{"formula": "γ-CuI", "sg": "F-43m", "measured": "zone-centre TO phonon 133 cm⁻¹ (zincblende, 40 K)", "xc": "r²SCAN+D4", "Γ-point TO mode frequency [cm-1]": 136}